r2SCAN with a full core hole gives an O atom (neighbours Zn at 1.87 Å (which has 4 O), In at 2.06 Å (5 O), In at 2.13 Å (6 O)) in amorphous InGaZnO4 of low density (5.53 g/cm³) (defect-free, quenched sample 2, 1 eV broadening, energy scale calibrated to ZnO's measured peak) (remark: not checked against measurements; a learned potential made the glass) an oxygen K-edge photoabsorption cross section at peak 1 of 2 of 0.96 Mb and a σ_abs at O K-edge peak 2 of 2 of 0.74 Mb.